CdTaVO6 (Cm) by LDA+U (remark: doubtful: it includes the strain energy of another functional's geometry) → mixing energy relative to CdV2O6 and CdTa2O6 in the C2/m structure 12.51 meV per atom